r2SCAN+rVV10 predicts that Pnma SrNbO3(010) on Pnma SrZrO3(010) has a shortest distance across the interface of 2.03 Å and an interface dipole barrier of 1.45 eV.

r2SCAN+rVV10 gives cubic cesium chloride (110) grown on rhombohedral IGZO (11-20) a work of separation of 0.554 J/m², a shortest distance across the interface of 2.45 Å and an interface dipole barrier of -1.44 eV.

r²SCAN predicts that Os3TaZrSc in P4mm has a ΔE_f of -0.58 eV/atom.

r²SCAN predicts that a Pb3Al/a-Al2O3 gate stack (remark: a learned potential made the glass) has a separated-electrode WF of 3.94 eV and a work per unit area to separate the interface without relaxation of 0.520 J/m².

When Ni on ZrO2 (cubic) is measured, the Schottky barrier for holes is 3.76 eV (single crystal, (001) face, yttria-stabilised, about 0.5 monolayer Al at interface, XPS). r2SCAN with HSE06 band edges gives a nickel/a-ZrO2 gate stack (remark: a learned potential made the glass; doubtful) a Φ_Bp of 3.61 eV.

r2SCAN+rVV10 gives rhombohedral PdCoO2 (0001) grown on hexagonal lanthanum (0001) a work of separation of 5.38 J/m², a shortest distance across the interface of 2.25 Å and a ΔΦ (PdCoO2 relative to La) of 4.50 eV.

r2SCAN+rVV10 gives rhombohedral PdCoO2 (0001) grown on cubic aluminum antimonide (111)B, coincidence cell 2 (remark: this method failed a lab check: work of separation) a work of separation of 4.08 J/m².

r2SCAN+rVV10 predicts that hexagonal cadmium (10-10) grown on orthorhombic strontium hafnate (010) (remark: this method failed a lab check: work of separation) has a work of separation of 0.863 J/m².

r²SCAN predicts that Mn7Ni8Be in Pm-3m has a shear modulus of 79 GPa and an E of 203 GPa.

r2SCAN+rVV10 predicts that P6/mmm LaCu2(10-11) on Fm-3m Cu(110), fit 3 has a work of separation of 2.60 J/m², a shortest distance across the interface of 2.36 Å and a ΔΦ (LaCu2 relative to Cu) of -1.47 eV.

r2SCAN+rVV10 predicts that monoclinic SrBi2O4 (100) grown on rhombohedral NaScO2 (10-14) has a work of separation of 0.364 J/m², a shortest distance across the interface of 2.40 Å and an interface dipole barrier of -0.211 eV.

r2SCAN+rVV10 with HSE06 band edges gives an orthorhombic hafnium digermanide (010) contact on cubic strontium titanate (100) (remark: this method failed a lab check: a barrier's change between two metals on one substrate) a Φ_Bn of 0.164 eV and a Φ_Bp of 3.17 eV.

r2SCAN+rVV10 gives tetragonal copper dialuminide (110) grown on trigonal gallium phosphate (0001) a shortest distance across the interface of 1.75 Å and an interface dipole barrier of -1.11 eV.

r2SCAN+rVV10 gives cubic zinc sulfide (110) grown on cubic dysprosium oxide (110) a work of separation of 1.48 J/m², a shortest distance across the interface of 1.94 Å and an interface dipole barrier of 2.62 eV.

r2SCAN+rVV10 predicts that P63mc CdS(11-20) on C2/c NdNbO4(110) has a work of separation of 0.737 J/m², a shortest distance across the interface of 2.19 Å and an interface dipole barrier of 1.10 eV.

r2SCAN+rVV10 predicts that cubic HfRu (100) grown on hexagonal zinc oxide (10-10) has a shortest distance across the interface of 2.00 Å and an interface dipole barrier of 0.0865 eV.

r2SCAN+rVV10 with HSE06 band edges gives R-3m CaCN2(01-12) on Fd-3m Si(100) a hole barrier from CaCN2 into Si of -2.57 eV and an electron barrier from Si into CaCN2 of 1.17 eV.

r²SCAN gives the SiGe (100)–zirconium nitride interface an interfacial energy of 1.59 J/m².

r2SCAN+rVV10 gives hexagonal magnesium (0001) grown on cubic HoTl (111), coincidence cell 3 a work of separation of 1.45 J/m², a shortest distance across the interface of 2.92 Å and a ΔΦ (Mg relative to HoTl) of -0.370 eV.

r2SCAN+rVV10 with HSE06 band edges gives P6/mmm YGa2(10-11) on P63mc AlN(10-10) (remark: this method failed a lab check: a barrier's change between two metals on one substrate) a Φ_Bn of 2.61 eV and a Φ_Bp of 3.03 eV.

r2SCAN+rVV10 gives cubic calcium sulfide (100) grown on orthorhombic indium phosphate (010) a work of separation of 0.725 J/m², a shortest distance across the interface of 2.23 Å and an interface dipole barrier of -2.00 eV.

r2SCAN+rVV10 with HSE06 band edges predicts that a tetragonal indium (110) contact on tetragonal CaGeN2 (110) (remark: this method failed a lab check: a barrier's change between two metals on one substrate) has a Φ_Bn of 2.51 eV and a Φ_Bp of 1.50 eV.

r²SCAN predicts that WHfB3 in Cmcm has a shear modulus of 235 GPa and an E of 559 GPa.

r²SCAN predicts that an AuSi/a-Al2O3 gate stack (remark: a learned potential made the glass; this method failed a lab check: effective work function on HfO₂) has an effective metal work function of 4.37 eV.